[r2SCAN with HSE06 band edges] triclinic Ca2O8Se3 (space group P-1, no. 2), Ca-site vacancy, 2i, frac. coords. 0.26 0.54 0.65, growth conditions minimizing the defect's E_form (remark: further charges may be stable): formation energy E_f of the defect with charge +2 for a Fermi level at the top of the valence band = 2.35 eV, formation energy E_f of the defect with charge 0 for a Fermi level at the top of the valence band = 3.04 eV, formation energy E_f of the defect with charge -1 for a Fermi level at the top of the valence band = 4.33 eV, formation energy E_f of the defect with charge -2 for a Fermi level at the top of the valence band = 6.33 eV
[r2SCAN with HSE06 band edges] coesite (silica), B atom occupying a Si lattice site, Wyckoff position 8f (0.22, 0.41, 0.46), at the chemical potential limit most favorable to the defect (remark: further charges may be stable): formation energy E_f of the defect with charge 0 for a Fermi level at the top of the valence band = 1.82 eV, formation energy E_f of the defect with charge -1 for a Fermi level at the top of the valence band = 4.48 eV
[r2SCAN with HSE06 band edges] beta-AsLiSe2, antisite As on the Se sublattice, at (0.26, 0.29, 0.28) on Wyckoff site 4a, growth optimized to form this defect: formation energy E_f of the defect with charge +3 for a Fermi level at the top of the valence band = 0.99 eV, formation energy E_f of the defect with charge +2 for a Fermi level at the top of the valence band = 1.13 eV, formation energy E_f of the defect with charge +1 for a Fermi level at the top of the valence band = 1.03 eV, formation energy E_f of the defect with charge -1 for a Fermi level at the top of the valence band = 1.41 eV
[r2SCAN+rVV10 with HSE06 band edges] cubic ordered In0.875Ga0.125P (space group F-43m, no. 216), In-site vacancy, at (0, 0, 0) on Wyckoff site 4a, growth optimized to form this defect (remark: further charges may be stable): formation energy E_f of the defect with charge +1 for a Fermi level at the top of the valence band = 1.37 eV, formation energy E_f of the defect with charge 0 for a Fermi level at the top of the valence band = 2.71 eV, formation energy E_f of the defect with charge -1 for a Fermi level at the top of the valence band = 3.92 eV, formation energy E_f of the defect with charge -2 for a Fermi level at the top of the valence band = 5.19 eV, formation energy E_f of the defect with charge -3 for a Fermi level at the top of the valence band = 6.00 eV
[r2SCAN with HSE06 band edges] gallium phosphide (GaP), antisite Ga on the P sublattice, growth conditions most conducive to defect formation: formation energy E_f of the defect with charge +2 for a Fermi level at the top of the valence band = 1.42 eV, formation energy E_f of the defect with charge +1 for a Fermi level at the top of the valence band = 1.47 eV, formation energy E_f of the defect with charge 0 for a Fermi level at the top of the valence band = 1.94 eV, formation energy E_f of the defect with charge -1 for a Fermi level at the top of the valence band = 2.79 eV, formation energy E_f of the defect with charge -2 for a Fermi level at the top of the valence band = 4.19 eV
[r2SCAN+rVV10 with HSE06 band edges] indium arsenide (InAs), Y atom occupying an In lattice site, growth conditions most conducive to defect formation: formation energy E_f of the defect with charge 0 for a Fermi level at the top of the valence band = 1.66 eV
[r2SCAN+rVV10 with HSE06 band edges] monoclinic Ac3IS8Si2 (space group C2/c, no. 15), N atom occupying a S lattice site, Wyckoff position 8f (0.15, 0.1, 0.85), at the chemical potential limit most favorable to the defect (remark: further charges may be stable): formation energy E_f of the defect with charge 0 for a Fermi level at the top of the valence band = 2.94 eV, formation energy E_f of the defect with charge -1 for a Fermi level at the top of the valence band = 3.75 eV
[r2SCAN with HSE06 band edges] Cd2SnSiP4 (space group I-4), Sn vacancy, in the growth that favours it most (remark: further charges may be stable): formation energy E_f of the defect with charge -3 for a Fermi level at the top of the valence band = 7.39 eV, formation energy E_f of the defect with charge -4 for a Fermi level at the top of the valence band = 9.07 eV
[r2SCAN+rVV10 with HSE06 band edges] 2H-WSe2 (space group P63/mmc), N on Se's site, in the growth that favours it most: formation energy E_f of the defect with charge 0 for a Fermi level at the top of the valence band = 1.45 eV, formation energy E_f of the defect with charge -1 for a Fermi level at the top of the valence band = 1.74 eV
[r2SCAN with HSE06 band edges] rhombohedral Nb3O6Ti (space group R-3, no. 148), N atom occupying an O lattice site, Wyckoff position 18f (0.03, 0.21, 0.67), at the chemical potential limit most favorable to the defect: formation energy E_f of the defect with charge 0 for a Fermi level at the top of the valence band = 1.44 eV, formation energy E_f of the defect with charge -1 for a Fermi level at the top of the valence band = 1.55 eV
[r2SCAN with HSE06 band edges] monoclinic MgO10P2Ti2 (space group P2_1/c, no. 14), Mg interstitial, growth conditions most conducive to defect formation (remark: further charges may be stable): formation energy E_f of the defect with charge +2 for a Fermi level at the top of the valence band = -5.90 eV, formation energy E_f of the defect with charge +1 for a Fermi level at the top of the valence band = -2.49 eV
[r2SCAN with HSE06 band edges] orthorhombic Cu2HgS2Se2Si (space group Fmm2, no. 42), Cu-site vacancy, growth conditions most conducive to defect formation: formation energy E_f of the defect with charge 0 for a Fermi level at the top of the valence band = 0.98 eV, formation energy E_f of the defect with charge -1 for a Fermi level at the top of the valence band = 1.02 eV
[r2SCAN with HSE06 band edges] Sr2(NO3)(OH)3 (space group P-62m), S on O's site, site 3f at 0.81 0 0, in equilibrium with the phases into which the crystal would decompose (remark: further charges may be stable): formation energy E_f of the defect with charge +2 for a Fermi level at the top of the valence band = 5.52 eV, formation energy E_f of the defect with charge +1 for a Fermi level at the top of the valence band = 7.41 eV, formation energy E_f of the defect with charge 0 for a Fermi level at the top of the valence band = 8.61 eV
[r2SCAN+rVV10 with HSE06 band edges] orthorhombic S7Sb2Ta2 (space group Imm2, no. 44), F atom occupying a S lattice site, 4d position, fractional coordinates 0, 0.31, 0.18, optimal growth conditions for forming this defect: formation energy E_f of the defect with charge +1 for a Fermi level at the top of the valence band = 0.98 eV, formation energy E_f of the defect with charge -1 for a Fermi level at the top of the valence band = 0.94 eV
[r2SCAN+rVV10 with HSE06 band edges] Mg4TeSe2S (space group P-4m2), Ni on Mg's site, site 2g at 0 0.5 0.15, in the growth that favours it most: formation energy E_f of the defect with charge +2 for a Fermi level at the top of the valence band = 1.12 eV, formation energy E_f of the defect with charge +1 for a Fermi level at the top of the valence band = 0.80 eV, formation energy E_f of the defect with charge 0 for a Fermi level at the top of the valence band = 1.01 eV, formation energy E_f of the defect with charge -1 for a Fermi level at the top of the valence band = 3.07 eV, formation energy E_f of the defect with charge -2 for a Fermi level at the top of the valence band = 6.74 eV
[r2SCAN with HSE06 band edges] orthorhombic BFN2Sr2 (space group Pnma, no. 62), F-site vacancy, growth conditions most conducive to defect formation: formation energy E_f of the defect with charge +1 for a Fermi level at the top of the valence band = -1.88 eV, formation energy E_f of the defect with charge 0 for a Fermi level at the top of the valence band = 0.36 eV, formation energy E_f of the defect with charge -1 for a Fermi level at the top of the valence band = 3.92 eV
[r2SCAN+rVV10 with HSE06 band edges] monoclinic ordered SiSe1.5S0.5 (space group Cm, no. 8), F atom occupying a S lattice site, growth conditions most conducive to defect formation: formation energy E_f of the defect with charge +1 for a Fermi level at the top of the valence band = 0.70 eV, formation energy E_f of the defect with charge 0 for a Fermi level at the top of the valence band = 1.71 eV, formation energy E_f of the defect with charge -1 for a Fermi level at the top of the valence band = 3.68 eV
[r2SCAN+rVV10 with HSE06 band edges] orthorhombic bismuth thiophosphate (BiPS4) (space group Ibca, no. 73), Fe atom occupying a Bi lattice site, lattice site 8e (0, 0.25, 0.11), growth environment where the defect forms most readily (remark: further charges may be stable): formation energy E_f of the defect with charge +3 for a Fermi level at the top of the valence band = -1.49 eV, formation energy E_f of the defect with charge +2 for a Fermi level at the top of the valence band = -0.85 eV, formation energy E_f of the defect with charge +1 for a Fermi level at the top of the valence band = 0.58 eV, formation energy E_f of the defect with charge 0 for a Fermi level at the top of the valence band = 1.08 eV, formation energy E_f of the defect with charge -1 for a Fermi level at the top of the valence band = 2.44 eV, formation energy E_f of the defect with charge -2 for a Fermi level at the top of the valence band = 4.86 eV
[r2SCAN+rVV10 with HSE06 band edges] rhombohedral indium monoselenide, As atom occupying a Se lattice site, at (0, 0, 0.28) on Wyckoff site 3a, growth optimized to form this defect: formation energy E_f of the defect with charge 0 for a Fermi level at the top of the valence band = 1.32 eV, formation energy E_f of the defect with charge -1 for a Fermi level at the top of the valence band = 1.37 eV
[r2SCAN with HSE06 band edges] triclinic FLa3Mo4O16 (space group P-1, no. 2), antisite Mo on the La sublattice, 2i, frac. coords. 0.28 0.66 0.11, growth conditions minimizing the defect's E_form: formation energy E_f of the defect with charge -3 for a Fermi level at the top of the valence band = 16.47 eV
[r2SCAN+rVV10 with HSE06 band edges] tetragonal ordered CdSe0.5S0.5 (space group P-4m2, no. 115), N atom occupying a Se lattice site, growth conditions most conducive to defect formation (remark: further charges may be stable): formation energy E_f of the defect with charge +2 for a Fermi level at the top of the valence band = 4.02 eV, formation energy E_f of the defect with charge +1 for a Fermi level at the top of the valence band = 3.97 eV, formation energy E_f of the defect with charge 0 for a Fermi level at the top of the valence band = 3.43 eV, formation energy E_f of the defect with charge -1 for a Fermi level at the top of the valence band = 3.85 eV
[r2SCAN with HSE06 band edges] pseudowollastonite-type BaGeO3 (space group C2/c), interstitial Ge, in the growth that favours it most (remark: further charges may be stable): formation energy E_f of the defect with charge -2 for a Fermi level at the top of the valence band = 12.41 eV, formation energy E_f of the defect with charge -3 for a Fermi level at the top of the valence band = 17.11 eV, formation energy E_f of the defect with charge -4 for a Fermi level at the top of the valence band = 22.77 eV
[r2SCAN with HSE06 band edges] orthorhombic silver indium sulfide, S-site vacancy, at (0.09, 0.13, 0.38) on Wyckoff site 4a, growth optimized to form this defect: formation energy E_f of the defect with charge +2 for a Fermi level at the top of the valence band = 0.28 eV, formation energy E_f of the defect with charge +1 for a Fermi level at the top of the valence band = 1.74 eV, formation energy E_f of the defect with charge 0 for a Fermi level at the top of the valence band = 1.35 eV, formation energy E_f of the defect with charge -1 for a Fermi level at the top of the valence band = 3.23 eV, formation energy E_f of the defect with charge -2 for a Fermi level at the top of the valence band = 5.33 eV
[r2SCAN with HSE06 band edges] triclinic B4O11Sc2Sr2 (space group P-1, no. 2), O interstitial, growth conditions most conducive to defect formation (remark: further charges may be stable): formation energy E_f of the defect with charge 0 for a Fermi level at the top of the valence band = 2.61 eV, formation energy E_f of the defect with charge -1 for a Fermi level at the top of the valence band = 4.78 eV, formation energy E_f of the defect with charge -2 for a Fermi level at the top of the valence band = 7.10 eV
[r2SCAN+rVV10 with HSE06 band edges] monoclinic Bi3LaSe6 (space group P2_1/m, no. 11), N atom occupying a Se lattice site, lattice site 2e (0.97, 0.25, 0.11), growth environment where the defect forms most readily (remark: further charges may be stable): formation energy E_f of the defect with charge +3 for a Fermi level at the top of the valence band = 3.65 eV, formation energy E_f of the defect with charge +2 for a Fermi level at the top of the valence band = 2.96 eV, formation energy E_f of the defect with charge +1 for a Fermi level at the top of the valence band = 3.26 eV, formation energy E_f of the defect with charge -1 for a Fermi level at the top of the valence band = 3.73 eV
[r2SCAN with HSE06 band edges] tetragonal Ga2GeMgN4 (space group I-42m, no. 121), Li atom occupying a Mg lattice site, growth conditions most conducive to defect formation (remark: further charges may be stable): formation energy E_f of the defect with charge 0 for a Fermi level at the top of the valence band = 2.58 eV, formation energy E_f of the defect with charge -1 for a Fermi level at the top of the valence band = 3.48 eV
[r2SCAN+rVV10 with HSE06 band edges] Rb2Hg2SnTe4 (space group C2/m), Te vacancy, site 4i at 0.49 0 0.25, in the growth that favours it most (remark: further charges may be stable): formation energy E_f of the defect with charge +2 for a Fermi level at the top of the valence band = 0.21 eV, formation energy E_f of the defect with charge 0 for a Fermi level at the top of the valence band = 0.07 eV
[r2SCAN with HSE06 band edges] gamma-germanium nitride (space group Fd-3m, no. 227), N-site vacancy, chemical potential limit: equilibrium with host decomposition phases: formation energy E_f of the defect with charge +3 for a Fermi level at the top of the valence band = -1.57 eV, formation energy E_f of the defect with charge +2 for a Fermi level at the top of the valence band = -0.84 eV, formation energy E_f of the defect with charge +1 for a Fermi level at the top of the valence band = 0.08 eV, formation energy E_f of the defect with charge 0 for a Fermi level at the top of the valence band = 2.85 eV, formation energy E_f of the defect with charge -1 for a Fermi level at the top of the valence band = 5.86 eV
[r2SCAN with HSE06 band edges] brannerite-type zinc metavanadate, vanadium-site vacancy, growth conditions most conducive to defect formation (remark: further charges may be stable): formation energy E_f of the defect with charge -5 for a Fermi level at the top of the valence band = 17.14 eV
[r2SCAN+rVV10 with HSE06 band edges] monoclinic BiSb7Te12 (space group C2/m, no. 12), Bi-site vacancy, growth conditions most conducive to defect formation: formation energy E_f of the defect with charge +1 for a Fermi level at the top of the valence band = 1.05 eV, formation energy E_f of the defect with charge 0 for a Fermi level at the top of the valence band = 0.55 eV, formation energy E_f of the defect with charge -1 for a Fermi level at the top of the valence band = 0.55 eV, formation energy E_f of the defect with charge -2 for a Fermi level at the top of the valence band = 0.55 eV, formation energy E_f of the defect with charge -3 for a Fermi level at the top of the valence band = 0.56 eV
[r2SCAN+rVV10 with HSE06 band edges] MgHgSe2 (space group P3m1), Li on Hg's site, in the growth that favours it most (remark: further charges may be stable): formation energy E_f of the defect with charge +1 for a Fermi level at the top of the valence band = 0.65 eV, formation energy E_f of the defect with charge -1 for a Fermi level at the top of the valence band = 0.87 eV
[r2SCAN with HSE06 band edges] Ca3AlP3 (space group Pnma), Ca on Al's site, in the growth that favours it most (remark: further charges may be stable): formation energy E_f of the defect with charge +1 for a Fermi level at the top of the valence band = 1.73 eV, formation energy E_f of the defect with charge 0 for a Fermi level at the top of the valence band = 1.47 eV, formation energy E_f of the defect with charge -1 for a Fermi level at the top of the valence band = 1.74 eV